With r²SCAN, we obtain for OsCoFeGe (F-43m) an average volume per atom of 13 Å³ per atom.

Calculations on Ni2NaO4 (P2_1/m) with r2SCAN+U yield an average volume per atom of 11 Å³ per atom.